Within DD-PBE0, tetragonal Cs2OsO2F4 in I4/mmm is found to have a theoretical gap between filled and empty levels of 5.691 eV.
Within DSH, the neutral F interstitial in hexagonal Ge3Si3N8 in P-6 (supercell size: 28 atoms) (remark: doubtful: the run may have ended in a false, metastable or unconverged electronic or spin state) is found to have a theoretical widest gap near the Fermi level of 4.706 eV, a theoretical gap between filled and empty levels of 0.000 eV, a net spin moment of the cell of 0.000 μB and a largest spin moment on one atom of 0.001 μB.